Compound; Case; Method; Remark; Result
amorphous WO3 slab with a surface OH density of 4.1 per nm², modeling the native oxide on tungsten; "tetrakis(dimethylamido)hafnium adsorbed on a full inhibitor layer of 3-hexyne (bound by hexyne + H* → C6H11*; 2.7 per nm²), 1.46 nm² supercell"; HSE06-D3(BJ)//r2SCAN+rVV10; "not checked against measurements; a structure isn't fully relaxed; one patch of a glass that a learned potential made"; molecular adsorption energy (negative if bound) -0.70 eV
bare TiN(100); "trimethylindium adsorbed on a full inhibitor layer of aniline (bound by aniline → C6H6N* + ½ H2; 4.5 per nm²), 1.78 nm² cell"; transition-state theory on r2SCAN+rVV10; "not checked against measurements; with estimated vibrations"; "Arrhenius activation energy of molecular desorption at 250 °C 0.47 eV; log10 of the prefactor of molecular desorption in s⁻¹ at 250 °C 16.3; decadic logarithm of the molecular desorption rate constant in s⁻¹ at 150 °C 10.7; decadic logarithm of the molecular desorption rate constant in s⁻¹ at 250 °C 11.8; decadic logarithm of the molecular desorption rate constant in s⁻¹ at 350 °C 12.5"